Calculated properties

Formula; Space group; System; Method; Remark; Formation energy [eV]
tetragonal La2ZnIn intermetallic; P4/mmm; neutral In monovacancy (VIn), 32-atom supercell, elemental reference states; vdW-DF3-opt1; doubtful: it includes the strain energy of another functional's geometry; 1.69